| compound | symmetry | functional | cell volume per atom [Å³ per atom] |
|---|---|---|---|
| YHf4Bi | No. 63 | r2SCAN | 24.6 |